compound & space group & system & theory & remark & result \\
\hline
rocksalt ZnO & Fm$\bar{3}$m, no. 225 & +1.5% [001] uniaxial strain & rigid-ion Morse (force field) & - & ΔE vs. the undeformed cell 1.502 meV atom⁻¹; longitudinal stress in uniaxial tension (+) or compression (−) 3.418 GPa \\
Sb4AlNAs4 & I-4 & -1% uniaxial strain along [110] & PET-OMAD-S (machine-learned potential) & doubtful: the cells may differ in a second way, such as a distortion that only some of them made, so their differences needn't come from the stated change & ΔE vs. the undeformed cell 0.103 meV atom⁻¹; longitudinal stress in uniaxial tension (+) or compression (−) -0.256 GPa \\
zinc-blende AlAs & F-43m & -1% biaxial strain in the (111) plane & GFN1-xTB (tight binding) & - & ΔE vs. the undeformed cell 1.805 meV atom⁻¹; average of the two in-plane principal stresses (tension taken as positive) -1.340 GPa \\
InN & F$\bar{4}$3m, no. 216 & +2.4% [111] uniaxial strain & DFT-PBEsol & - & ΔE vs. the undeformed cell 5.551 meV atom⁻¹; longitudinal stress in uniaxial tension (+) or compression (−) 4.873 GPa \\
PdSrO$_3$ & C2/m, no. 12 & under biaxial strain of -1% in the (010) plane & DFT-r2SCAN & - & ΔE vs. the undeformed cell 1.988 meV atom⁻¹; average of the two in-plane principal stresses (tension taken as positive) -2.379 GPa \\
TiO & P-62m & +4.5% biaxial strain in the (0001) plane & PET-OMat-S (machine-learned potential) & - & ΔE vs. the undeformed cell 53.04 meV atom⁻¹; average of the two in-plane principal stresses (tension taken as positive) 16.70 GPa \\
Al$_2$InScN$_4$ & P$\bar{4}$m2, no. 115 & under biaxial strain of +1.2% in the (100) plane & rSCAN & - & ΔE vs. the undeformed cell 3.866 meV atom⁻¹; average of the two in-plane principal stresses (tension taken as positive) 4.193 GPa \\
AlTe & R$\bar{3}$m, no. 166 & (0001) biaxial strain, ε$_∥$ = +1.5%, ε$_⊥$ = 0 & r²SCAN+rVV10 & - & ΔE vs. the undeformed cell 3.941 meV atom⁻¹; average of the two in-plane principal stresses (tension taken as positive) 1.325 GPa \\
TaIrGe & F-43m & +0.8% biaxial strain in the (110) plane & SevenNet-l3i5 (machine-learned potential) & - & ΔE vs. the undeformed cell 1.610 meV atom⁻¹; average of the two in-plane principal stresses (tension taken as positive) 1.765 GPa \\
AlGa$_2$PAs$_2$ & I$\bar{4}$m2, no. 119 & (001) biaxial strain, ε$_∥$ = +1.6%, ε$_⊥$ = 0 & GFN1-xTB (tight binding) & - & ΔE vs. the undeformed cell 4.635 meV atom⁻¹; average of the two in-plane principal stresses (tension taken as positive) 1.972 GPa \\
Ag2HgSnS3Se & Cm & +2% uniaxial strain along [010], other dimensions held & AM05 & - & ΔE vs. the undeformed cell 2.279 meV atom⁻¹; longitudinal stress in uniaxial tension (+) or compression (−) 1.503 GPa \\
TiSiC$_2$ & P$\bar{4}$m2, no. 115 & uniaxially strained by -1.5% along [110], zero transverse strain & DFT (LDA) & - & ΔE vs. the undeformed cell 2.429 meV atom⁻¹; longitudinal stress in uniaxial tension (+) or compression (−) -3.671 GPa \\
Bi2STeCl2 & P3m1 & -1% uniaxial strain along [0001] & DFT (LDA) & - & ΔE vs. the undeformed cell 0.233 meV atom⁻¹; longitudinal stress in uniaxial tension (+) or compression (−) -0.204 GPa \\
Sn4SSe3 & R-3m & -1.2% uniaxial strain along [1-100] & DFT-HSE06 & - & ΔE vs. the undeformed cell 0.746 meV atom⁻¹; longitudinal stress in uniaxial tension (+) or compression (−) -0.755 GPa \\
ZnHg$_2$CdTe$_4$ & P$\bar{4}$m2, no. 115 & under biaxial strain of +2% in the (110) plane & GAM & - & ΔE vs. the undeformed cell 2.677 meV atom⁻¹; average of the two in-plane principal stresses (tension taken as positive) 0.669 GPa \\
Li$_3$BrICl & Cc, no. 9 & under biaxial strain of -0.75% in the (100) plane & PET-OMAD-S (machine-learned potential) & - & ΔE vs. the undeformed cell 0.291 meV atom⁻¹; average of the two in-plane principal stresses (tension taken as positive) -0.257 GPa \\
monoclinic NbAlO$_4$ & C2/m, no. 12 & under biaxial strain of +2% in the (001) plane & DFT-r2SCAN & - & ΔE vs. the undeformed cell 11.16 meV atom⁻¹; average of the two in-plane principal stresses (tension taken as positive) 7.330 GPa \\
LiCsGeF$_6$ & P312, no. 149 & under biaxial strain of +1.5% in the (0001) plane & SevenNet-l3i5 (machine-learned potential) & - & ΔE vs. the undeformed cell 1.243 meV atom⁻¹; average of the two in-plane principal stresses (tension taken as positive) 0.737 GPa \\
K$_2$S & Fm$\bar{3}$m, no. 225 & +2% [111] uniaxial strain & DFT-PBEsol & - & ΔE vs. the undeformed cell 0.891 meV atom⁻¹; longitudinal stress in uniaxial tension (+) or compression (−) 0.457 GPa \\
GaAlN2 & R3m & +0.5% uniaxial strain along [11-20] & DFT-PBEsol & - & ΔE vs. the undeformed cell 0.235 meV atom⁻¹; longitudinal stress in uniaxial tension (+) or compression (−) 1.455 GPa \\
2H-WSe$_2$ & - & +0.5% [11$\bar{2}$0] uniaxial strain & GFN1-xTB (tight binding) & - & ΔE vs. the undeformed cell 0.262 meV atom⁻¹; longitudinal stress in uniaxial tension (+) or compression (−) 0.867 GPa \\
Rb$_2$AsOF$_5$ & I4mm, no. 107 & under biaxial strain of -1% in the (110) plane & DFT-PBEsol & - & ΔE vs. the undeformed cell 0.309 meV atom⁻¹; average of the two in-plane principal stresses (tension taken as positive) -0.284 GPa \\
MoNb$_4$ & I4/m, no. 87 & under biaxial strain of -1% in the (001) plane & PET-OMAD-S (machine-learned potential) & - & ΔE vs. the undeformed cell 2.678 meV atom⁻¹; average of the two in-plane principal stresses (tension taken as positive) -2.529 GPa \\
TiLi$_2$F$_6$ & P$\bar{3}$1m, no. 162 & sheared by +3.38% between the [0001] and [1$\bar{1}$00] axes & r²SCAN+D3(BJ) & - & ΔE vs. the undeformed cell 1.931 meV atom⁻¹; shear stress σ$_s$ 1.848 GPa \\